bare W(110) versus amorphous Si3N4 with 4.3 NH2 and 4.3 NH per nm², initial uptake of MoCl5 after the inhibitor benzotriazole (100 Pa; a layer with a one-molecule gap in each cell wherever it stays), 10 Pa precursor partial pressure by transition-state theory on r2SCAN+rVV10 (no better than guessing on published processes) (remark: this method missed its lab check on sticking probabilities; first steps on ideal surfaces, not a film's selectivity; one patch of a glass that a learned potential made; the slab has a lower form; this approach missed its lab check on selectivity; uptake on Si3N4 is rough; uptake on W(110) may be too high) → log10 of the relative uptake rate on W(110) versus Si3N4 at 250 °C 0.5, log10 of the relative uptake rate on W(110) versus Si3N4 at 400 °C 1.1, log10 of the relative uptake rate on W(110) versus Si3N4 at 550 °C 1.8